First-principles data

r2SCAN+rVV10 gives NiTiO3(0001) [R-3]/ZnPdF6(0001) [R-3] a work of separation of 2.00 J/m², a shortest distance across of 2.00 Å and an interface dipole of -3.73 eV. r2SCAN meta-GGA predicts that amorphous SiO2/largely crystalline HfO2 with an oxide layer whose cations are 75% Sn and 25% Al (remark: a learned potential made the glass) has a threshold shift of 0.015 V, an added thickness of 2.639 Å and an energy per cation from its crystalline oxide of 0.738 eV. r2SCAN+rVV10 gives F-43m YNiBi(100) on Fm-3m SnF3(100) a work of separation of 1.00 J/m², a shortest distance across of 2.27 Å and an interface dipole of -0.89 eV. r2SCAN+rVV10 with dielectric-dependent hybrid r2SCAN band edges gives AgAlTe2(110) [I-42d] on CdSnAs2(110) [I-42d] (remark: not checked against measurements) a valence offset (film less substrate) of -0.37 eV and a conduction offset (film less substrate) of 1.72 eV. r2SCAN+rVV10 with HSE06 band edges predicts that VNi3(112) [I4/mmm] on a Te3SeO8(001) [P-1] substrate (remark: this method failed a lab check: a barrier's change between two metals on one substrate) has an electron barrier of 1.99 eV and a hole barrier of 1.92 eV. r2SCAN with HSE06 band edges predicts that AlP(001) contacted by Ni2Ge (remark: this method failed a lab check: a barrier's change between two contacts on one III–V crystal; this method failed a lab check: a barrier's change between two nitrides or other such compounds on Si or Ge) has an electron barrier of 0.70 eV and a hole barrier of 1.56 eV. r2SCAN+rVV10 gives I4/mmm Ba4As2O(001) on P-4m2 AlGaAs2(001) [zincblende (100)] a work of separation of 0.95 J/m², a shortest distance across of 2.44 Å and an interface dipole of -1.83 eV. r2SCAN+rVV10 gives In4Sn3O12(001) [P-1]/InSe(0001) [P63/mmc] a work of separation of 0.32 J/m², a shortest distance across of 2.88 Å and an interface dipole of 0.49 eV.